{"compound": "one N atom replacing one O atom in amorphous In-Zn oxide (In:Zn atomic ratio 1:2)", "system": "Fermi level at the conduction band edge, reference states ½N2 and ½O2, oxygen site with original nearest neighbors Zn (1.88 Å) and In (2.03, 2.05 Å)", "method": "r2SCAN", "remark": "a learned potential made the glass; not checked against measurements, and a related check on crystals missed; one site in one model", "formation energy in charge state +1 [eV]": 5.27, "formation energy in charge state -1 [eV]": 4.07}
{"compound": "COH* → CO* + H* on Ru/Si-terminated RuSi(110) with the CsCl structure", "method": "harmonic transition-state theory on RPBE//rev-vdW-DF2", "200 °C forward rate constant, log10(k/s⁻¹)": 8.0, "300 °C forward rate constant, log10(k/s⁻¹)": 8.9, "400 °C forward rate constant, log10(k/s⁻¹)": 9.6, "log10(k_rev/s⁻¹) at 300 °C, per site at unit coverages": -6.1}
{"compound": "TiCl4 on an initially clean (110) surface of NiAl", "system": "molecular adsorbate, areal density 1.08 nm⁻²", "method": "vdW-DF2", "remark": "the same calculation in r2SCAN+rVV10 missed its lab check", "E_ad (negative values indicate attraction to the surface) [eV]": -0.71}
{"compound": "amorphous SiO2 with 4.1 OH per nm²", "system": "MoCl5 adsorbed on a full inhibitor layer of bis(dimethylamino)dimethylsilane (bound by SiMe2(NMe2)2 + H* → SiC4H12N* + C2H7N; 2.1 per nm²), 1.45 nm² cell", "method": "HSE06-D3(BJ)//r2SCAN+rVV10", "remark": "not checked against measurements; one patch of a glass that a learned potential made; the slab has a lower form", "E_ads of the molecule (negative = bound) [eV]": -0.94}
{"compound": "diamond cubic Si", "space_group": "Fd-3m", "system": "Au on Si's site next to interstitial H, charge -1, C1 but nearly Cs symmetry", "method": "RPBE at r2SCAN's lattice", "H–Au bond length at the defect (64-site supercell, single k-point) [Å]": 1.645}
{"compound": "Heusler ScCu2In", "method": "TASK", "remark": "not checked against measurements", "ρ₀λ product (constant mean free path approximation) [×10⁻¹⁶ Ω m²]": 13.6}
{"compound": "hydroxylated monoclinic HfO2(-111), with 2.3 terminal OH and 2.3 bridging OH per nm²", "system": "band of the bend of OH bonded to Hf (one mode per cell) at the reacting site after the step (O)2HfCl2* + H2O → (O)2HfCl(OH)* + HCl (earlier: HfCl4 binds at O-H and loses Cl as HCl, then the grafted group loses Cl as HCl to another O-H), 1.3 nm² cell", "method": "PBEsol", "remark": "not checked against measurements; the product may have lower forms", "IR band intensity per simulation cell (electric field along the surface normal) [km/mol]": 14}
{"compound": "polar orthorhombic (Pca21) ZrO2 with Gd on 3.12% of the cation sites and F on 1.56% of the anion sites", "system": "stress-free, one quasi-random Zr31GdO63F cell, uniform polarization reversal with the polar and spacer layers swapping roles", "method": "LDA", "remark": "not checked against measurements", "ferroelectric switching barrier [meV per formula unit]": 45.0, "energy of the switched state referenced to the as-built state, dopants staying on the same sites [meV per formula unit]": 16.4, "spontaneous polarisation along c, taken as half the switched charge [μC/cm²]": 54.8}
{"compound": "CH3C(O)OOH + SiH2(OH)(SiH2SiH3) reaction yielding CH3COOH + SiH2(OH)(OSiH2SiH3) in water", "system": "non-ionized species at 1 mol·L⁻¹ in pure water, solvent not modeled explicitly", "method": "DLPNO-CCSD(T)/CBS//B3LYP-D4 plus ωB97M-V/SMD solvation", "remark": "checked against only a few measurements", "G(products) − G(reactants) at 25 °C [kJ/mol]": -532.9}
{"compound": "hexagonal La2O3", "space_group": "P-3m1", "system": "Ar migration by the interstitial mechanism, path: the lowest for long-range travel within one plane, charge 0", "method": "PBEsol", "remark": "not checked against measurements", "migration energy ΔE_m [eV]": 1.01}
{"compound": "clean Mo(110)", "system": "reaction Hf(OtBu)4 → Hf(OtBu)3* + OtBu* (Hf(OtBu)4 = tetrakis(tert-butoxo)hafnium), 1.54 nm² supercell", "method": "optB88-vdW//r2SCAN+rVV10", "remark": "r2SCAN+rVV10 missed its lab check on barriers", "activation barrier from the adsorbed state [eV]": 0.39, "apparent barrier (transition state vs. separated reactants) [eV]": -2.43}
{"compound": "reaction Rh(C2H4)2* → Rh(C2H4)* + C2H4* on Si-terminated MnP-type RhSi(011) (axes b < a < c)", "method": "harmonic transition-state theory on rev-vdW-DF2", "remark": "this method missed its lab check on barriers", "200 °C forward rate constant, log10(k/s⁻¹)": 4.4, "300 °C forward rate constant, log10(k/s⁻¹)": 6.0, "400 °C forward rate constant, log10(k/s⁻¹)": 7.2, "log10(k_rev/s⁻¹) at 300 °C, per site at unit coverages": 6.1}
{"compound": "amorphous In-Ga-Zn-O (In:Ga:Zn = 1:1:4)", "system": "O atom (bonded to 1 In, 1 Ga and 2 Zn; to 1 In, 1 Ga and 1 Zn without the defect; 2.76 Å from the defect) at interstitial H (charge -1; as H on metal; nearest metals Zn at 1.7 Å, In at 2.0 Å, Zn at 2.4 Å, Zn at 3.1 Å and Ga at 3.3 Å)", "method": "LAK on r2SCAN geometries", "remark": "such values missed their lab check; a learned potential made the glass; usually not the lowest form at this charge", "¹⁷O QCC (C_Q) [MHz]": 3.94}
{"compound": "Ge", "space_group": "Fd-3m", "system": "substitutional N on the Ge site at the (111) extrinsic stacking fault, q = 0, with its own carrier (heavy-doping limit), referenced to the same site in the bulk", "method": "HSE06 on r2SCAN geometries (VASP)", "remark": "not checked against measurements; the cell has little or no gap", "site energy ΔE in a cubic (ABC) stacking environment, 1.2 Å from the central plane of the planar defect [eV]": -0.039, "E_site at d = 2.0 Å from the fault center (hexagonal layer) [eV]": -0.021, "site energy ΔE in a cubic (ABC) stacking environment, 5.3 Å from the central plane of the planar defect [eV]": -0.050}
{"compound": "Ti(NH)Cl4(ad) → Ti(HCl)NCl3(ad) on TiN(100) (N/Ti-terminated)", "method": "optB88-vdW//rev-vdW-DF2", "remark": "this method puts whole depositions too far uphill", "ΔE_rxn (species adsorbed separately) [eV]": 1.40}
{"compound": "gaseous PtHMe3", "system": "name: hydridotrimethylplatinum", "method": "ωB97X-D3(BJ)", "charge on the Pt atom from Hirshfeld population analysis (HPA) [e]": 0.46, "Hirshfeld partial charge on the terminal hydrogen bound to the central platinum [e]": -0.17, "least positive partial charge on a single methyl ligand from Hirshfeld population analysis [e]": -0.28, "most positive methyl ligand charge (Hirshfeld) [e]": -0.01}
{"compound": "amorphous In-Ga-Zn oxide (In:Ga:Zn = 1:3:2)", "system": "O atom (bonded to 1 In and 2 Ga; 3.39 Å from the defect) at an O vacancy holding one H (charge +1; as H on metal; the missing O was bonded to 3 Ga; nearest metals Ga at 1.7 Å, Ga at 1.9 Å, Ga at 2.0 Å, Zn at 3.5 Å and Zn at 3.5 Å)", "method": "LAK on r2SCAN geometries", "remark": "such values missed their lab check; a learned potential made the glass; the sign means little, as η is near 1", "¹⁷O QCC (C_Q) [MHz]": 3.47}
{"compound": "wet-etch step in which HF in water breaks the Ge-O bond of Ge(OH)3-OSi(OH)3 (cluster model of the oxide formed on SiGe)", "system": "explicit solvation by 3 further H2O, 1 mol dm⁻³ etchant, by an associative mechanism", "method": "PBE0-D3(BJ)/SMD//B3LYP-D4", "remark": "this method missed its lab check", "Gibbs free energy change from the separated reactants to the product complex at 25 °C [kJ/mol]": 11.1}
{"compound": "reaction of adsorbed cyclo[C(CH2)CHCHCHCH] with adsorbed O to adsorbed cyclo[C(CH)CHCHCHCH] and OH on Rh(211)", "method": "RPBE//rev-vdW-DF2", "remark": "not checked against measurements", "ΔE_rxn (species adsorbed separately) [eV]": 0.33}
{"compound": "Ru2Al3", "space_group": "I4/mmm", "system": "off-center Cl on Ru's site", "method": "r2SCAN", "remark": "not checked against measurements", "formation energy above that of the most favorable Cl site, at the Ru-rich extreme where the formation energy of a native defect falls to zero [eV]": 3.21, "formation energy above that of the most favorable Cl site, at the Al-rich extreme where the formation energy of a native defect falls to zero [eV]": 0.00, "defect formation energy relative to the lowest-energy Cl site, with chemical potentials halfway between their extremes [eV]": 1.43}
{"compound": "zinc-blende InP", "system": "chromium at an interstitial site (Cr_i)", "method": "HSE06", "remark": "a lower state may be missing; less sure for a partly filled d or f shell; a charge may not be stable; this method missed its lab check", "double donor level (2+/+) above E_v [eV]": 0.08, "double donor level (2+/+) below E_c [eV]": 1.33}
{"compound": "near-interface N vacancy in SiO2/GaN(1-100)", "system": "1.8 Å into the GaN from interface 2, site bonded to 4 Ga", "method": "HSE06", "remark": "one site in one model; this method missed its lab check", "isotropic part of the 69Ga hyperfine tensor at the atom with the largest spin, charge state -2 [MHz]": 1817.6}
{"compound": "amorphous In-Ga oxide (In:Ga = 2:1)", "system": "In atom (bonded to 6 O; 2.38 Å from the defect) at an O vacancy holding two H (charge +2; as one H on metal and a hydroxyl; the missing O was bonded to 4 In; nearest metals In at 2.1 Å, In at 2.2 Å, In at 2.3 Å, In at 2.6 Å and In at 3.6 Å)", "method": "r2SCAN", "remark": "not checked against measurements; a learned potential made the glass; without the cell's charged background, about 0.2 eV higher per unit of positive charge; with the core hole its sign may differ", "initial-state ΔBE(In 1s) vs. the In mean in the defect-free film [eV]": 0.57, "In 1s BE shift (initial state only, same atom, defective minus pristine) [eV]": 0.43}
{"compound": "clean Ru(0001)", "system": "reaction AlMe3 → C3H8Al* + H* (by C-H scission; AlMe3 = trimethylaluminium) at a full inhibitor layer of (dimethylamino)trimethylsilane (bound by SiMe3(NMe2) → SiC5H14N* + ½ H2; 1.9 per nm²), 1.57 nm² supercell", "method": "optB88-vdW//r2SCAN+rVV10", "remark": "not checked against measurements; from a constrained structure, not a true saddle; the inhibitors move aside, over an unknown barrier; the top may be a constrained point on the way into the layer", "apparent barrier (transition state vs. separated reactants) [eV]": -0.28, "shift of the transition-state energy by the inhibitor, inhibited less uninhibited surface, each at its best site [eV]": 0.82}
{"compound": "reaction 1/2 [CoCl2]2(g) + 3/2 Si2H6(g) → CoSi2(s) + SiCl2(g) + 9/2 H2(g)", "method": "optB88-vdW//rev-vdW-DF2", "remark": "this method missed its lab check, putting depositions too far uphill", "reaction energy from total electronic energies [eV]": -2.45, "Gibbs reaction energy at 200 °C, all gases at 1 bar each [eV]": -4.27, "Gibbs reaction energy at 300 °C, all gases at 1 bar each [eV]": -4.60, "Gibbs reaction energy at 400 °C, all gases at 1 bar each [eV]": -4.94}
{"compound": "reaction Al(C2H5)2(Cp)* → Al(C2H5)2* + (Cp)* on Al-terminated RuAl(100)", "method": "optB88-vdW//rev-vdW-DF2", "remark": "this method puts whole depositions too far uphill", "ΔE_rxn (species adsorbed separately) [eV]": 0.19}
{"compound": "zircon (ZrSiO4)", "system": "yttrium replacing zirconium (YZr)", "method": "DD-RSH-CAM", "remark": "a lower state may be missing; a charge may not be stable; this method missed its lab check on levels", "emission FWHM at room temperature for electron capture in charge state 0 [eV]": 0.83}
{"compound": "MgRh6As4", "space_group": "P-6m2", "system": "r2SCAN structure", "method": "LAK + Boltzmann transport with a constant relaxation time", "remark": "the same calculation in r2SCAN missed its lab check on Hall coefficients for a constant mean free path", "ordinary R_H (B ∥ a, B → 0, 295 K) [×10⁻¹⁰ m³/C]": 0.541, "low-field ordinary Hall coeff. (295 K, B ∥ c, n-type negative) [×10⁻¹⁰ m³/C]": 3.28, "orientationally averaged weak-field ordinary Hall coefficient at 295 K [×10⁻¹⁰ m³/C]": 1.46}
{"compound": "the MnP-type NiSi(010) / 4 atomic planes of rock-salt TiN(001) / MnP-type NiSi(010) junction", "system": "listed from the bottom up, matched at 5:16:5 surface cells, strained by up to 3%, each crystal's close-packed rows turned from the last one's by 3° then 3°", "method": "RPBE", "remark": "the same calculation in r2SCAN missed its lab check; an idealized interface; a lower structure may exist", "work of adhesion (between the lower NiSi and the TiN) [J/m²]": 0.75, "interfacial work of adhesion, TiN to upper NiSi [J m-2]": 0.79}
{"compound": "the (334)[1-10] symmetric tilt grain boundary in C11b MoSi2", "method": "PBEsol + Landauer transport", "remark": "the same calculation in r2SCAN missed its lab check on pure metals' clean boundaries; sensitive to the cell, as the crystal has few channels", "resistance–area product (RA) [fΩ m²]": 17.5, "mean probability of electron backscattering at the interface [%]": 70.6, "G/A (Landauer) [×10¹⁵ S/m²]": 0.04040}
{"compound": "the gas-phase dissociative electron attachment e⁻ + (SiH2O)3 → H5O3Si3 (SMILES O1[SiH]O[SiH2]O[SiH2]1) + H⁻", "system": "parent molecule: cyclotrisiloxane", "method": "CCSD(T)//ωB97X-D3(BJ)", "remark": "not checked against measurements", "thermochemical reaction threshold ΔE(0 K) [eV]": 3.33}
{"compound": "Hf-doped β-Ga2O3 (C2/m, 8.33% of Ga sites substituted, 3.2×10²¹ cm⁻³)", "system": "ordered neutral dopants, site CN = 6 (O neighbors), undoped-host lattice (r2SCAN), w/o SOC", "method": "r2SCAN", "remark": "the same calculation in HSE06 missed its lab check", "Fermi energy E_F above the valence-band maximum (VBM) [eV]": 4.957, "doping-induced increase in optical bandgap [eV]": 2.007, "optical (conductivity) effective mass of electrons [m_e]": 0.629, "ω_p (unscreened) [eV]": 2.64}